We ran r2SCAN+rVV10 on EuMg2Sb2 (P-3m1) and found that its Mg–Sb nearest-neighbor distance is 2.85 angstrom and its Eu–Sb nearest-neighbor distance is 3.32 angstrom.
We ran r2SCAN+rVV10 on Sr2ScAs2 (Ibam) and found that its Sc–As nearest-neighbor distance is 2.70 angstrom and its Sr–As nearest-neighbor distance is 3.09 angstrom.
We ran r2SCAN meta-GGA on ThV2O6(SeO3) (Pbcm) and found that its V–O nearest-neighbor distance is 1.65 angstrom, its Se–O nearest-neighbor distance is 1.68 angstrom and its Th–O nearest-neighbor distance is 2.35 angstrom.
When Ru5Si3 (P63/mcm) is calculated with r2SCAN meta-GGA, the Ru–Si nearest-neighbor distance is 2.38 angstrom.
We ran r2SCAN+U+rVV10 on Rb3Tl3CoBr8 (R-3m) and found that its Co–Br nearest-neighbor distance is 2.66 angstrom, its Tl–Br nearest-neighbor distance is 3.28 angstrom and its Rb–Br nearest-neighbor distance is 3.33 angstrom.
We ran r2SCAN meta-GGA on AuGeSiP3 (Cm) and found that its Si–P nearest-neighbor distance is 2.21 angstrom, its Ge–P nearest-neighbor distance is 2.30 angstrom and its Au–P nearest-neighbor distance is 2.39 angstrom.
When Ca5Au6Si4 (Cm) is calculated with r2SCAN meta-GGA, the Au–Si nearest-neighbor distance is 2.46 angstrom, the minimum Si–Si interatomic distance is 2.54 angstrom, the Ca–Au nearest-neighbor distance is 2.99 angstrom and the Ca–Si nearest-neighbor distance is 3.01 angstrom.
When Sn(AsO4)(OH) (P-1) is calculated with r2SCAN meta-GGA, the H–O nearest-neighbor distance is 0.98 angstrom, the As–O nearest-neighbor distance is 1.68 angstrom and the Sn–O nearest-neighbor distance is 2.03 angstrom.
When cubic Laves phase TmAl2 is calculated with r2SCAN meta-GGA, the minimum Al–Al interatomic distance is 2.74 angstrom and the Tm–Al nearest-neighbor distance is 3.22 angstrom.
When V3Mn2Ga2 (R-3m) is calculated with r2SCAN meta-GGA, the V–Mn nearest-neighbor distance is 2.49 angstrom and the Mn–Ga nearest-neighbor distance is 2.58 angstrom.
We ran r2SCAN meta-GGA on CuAu6Zn2 (C2/m) and found that its Cu–Au nearest-neighbor distance is 2.65 angstrom and its Au–Zn nearest-neighbor distance is 2.67 angstrom.
When La2Mn2Ge2C (C2/m) is calculated with r2SCAN meta-GGA, the Mn–C nearest-neighbor distance is 1.94 angstrom, the Mn–Ge nearest-neighbor distance is 2.55 angstrom and the La–C nearest-neighbor distance is 2.74 angstrom.
We ran r2SCAN+rVV10 on (H3O)(HF)F (P21/c) and found that its O–H nearest-neighbor distance is 1.00 angstrom and its H–F nearest-neighbor distance is 1.01 angstrom.
We ran r2SCAN meta-GGA on YCo2RhB2 (Cmmm) and found that its Co–B nearest-neighbor distance is 2.07 angstrom, its Rh–B nearest-neighbor distance is 2.21 angstrom and its Y–B nearest-neighbor distance is 2.91 angstrom.
When Na2CeThTe4 (P2/m) is calculated with r2SCAN+rVV10, the Th–Te nearest-neighbor distance is 3.15 angstrom, the Na–Te nearest-neighbor distance is 3.19 angstrom and the Ce–Te nearest-neighbor distance is 3.20 angstrom.
We ran r2SCAN meta-GGA on HfTiGe (I4/mmm) and found that its minimum Ti–Ti interatomic distance is 2.69 angstrom, its Ti–Ge nearest-neighbor distance is 2.72 angstrom and its Hf–Ge nearest-neighbor distance is 2.78 angstrom.
When RuZnSn4 (I4/mcm) is calculated with r2SCAN meta-GGA, the Ru–Zn nearest-neighbor distance is 2.73 angstrom and the Ru–Sn nearest-neighbor distance is 2.84 angstrom.
When C28H26Cu2N6S4 (P-1) is calculated with r2SCAN+rVV10, the H–C nearest-neighbor distance is 1.08 angstrom, the N–C nearest-neighbor distance is 1.17 angstrom, the minimum C–C interatomic distance is 1.36 angstrom, the C–S nearest-neighbor distance is 1.64 angstrom and the N–Cu nearest-neighbor distance is 1.92 angstrom.
When Ba2MgAg3As4 (P-4m2) is calculated with r2SCAN meta-GGA, the Ag–As nearest-neighbor distance is 2.67 angstrom, the Mg–As nearest-neighbor distance is 2.76 angstrom and the Ba–Ag nearest-neighbor distance is 3.52 angstrom.
We ran r2SCAN meta-GGA on NiRuPt14 (Amm2) and found that its Ni–Pt nearest-neighbor distance is 2.67 angstrom, its Ru–Pt nearest-neighbor distance is 2.70 angstrom and its minimum Pt–Pt interatomic distance is 2.73 angstrom.
When NaSrCmWO6 (F-43m) is calculated with r2SCAN meta-GGA, the W–O nearest-neighbor distance is 1.90 angstrom, the Na–O nearest-neighbor distance is 2.11 angstrom, the dNN(Cm–O) is 2.84 angstrom and the Sr–O nearest-neighbor distance is 2.84 angstrom.
We ran r2SCAN meta-GGA on V4CrIr5 (P4/mmm) and found that its V–Ir nearest-neighbor distance is 2.63 angstrom and its Cr–Ir nearest-neighbor distance is 2.69 angstrom.
We ran r2SCAN meta-GGA on Ag6AuZn2 (C2/m) and found that its Au–Zn nearest-neighbor distance is 2.64 angstrom and its Ag–Zn nearest-neighbor distance is 2.69 angstrom.
We ran r2SCAN meta-GGA on Sm5Nb2O12 (C2/m) and found that its Nb–O nearest-neighbor distance is 1.95 angstrom and its Sm–O nearest-neighbor distance is 2.34 angstrom.
We ran r2SCAN meta-GGA on LaScMnGe2 (I-4m2) and found that its minimum Ge–Ge interatomic distance is 2.61 angstrom, its Mn–Ge nearest-neighbor distance is 2.70 angstrom, its Sc–Ge nearest-neighbor distance is 2.70 angstrom and its La–Ge nearest-neighbor distance is 3.32 angstrom.
We ran r2SCAN meta-GGA on ThZn2 (P6/mmm) and found that its minimum Zn–Zn interatomic distance is 2.61 angstrom and its Th–Zn nearest-neighbor distance is 3.18 angstrom.
We ran r2SCAN meta-GGA on Mg4AuZn (I422) and found that its Au–Zn nearest-neighbor distance is 2.67 angstrom and its Mg–Au nearest-neighbor distance is 2.81 angstrom.
We ran r2SCAN meta-GGA on K3AmSb2O6 (P-3m1) and found that its Sb–O nearest-neighbor distance is 1.94 angstrom, its Am–O nearest-neighbor distance is 2.33 angstrom and its K–O nearest-neighbor distance is 2.87 angstrom.
We ran r2SCAN+U on Li4NiPtO6 (C2) and found that its Ni–O nearest-neighbor distance is 1.89 angstrom, its Pt–O nearest-neighbor distance is 2.01 angstrom and its Li–O nearest-neighbor distance is 2.03 angstrom.
We ran r2SCAN+U+rVV10 on AgMnScBr6 (P-31c) and found that its Sc–Br nearest-neighbor distance is 2.65 angstrom, its Mn–Br nearest-neighbor distance is 2.68 angstrom and its Ag–Br nearest-neighbor distance is 2.86 angstrom.
We ran r2SCAN+rVV10 on Tl4Br3F2 (C2/m) and found that its Tl–F nearest-neighbor distance is 2.39 angstrom and its Tl–Br nearest-neighbor distance is 3.08 angstrom.
When PaVCl6 (C2/m) is calculated with r2SCAN+U+rVV10, the V–Cl nearest-neighbor distance is 2.49 angstrom and the Pa–Cl nearest-neighbor distance is 2.63 angstrom.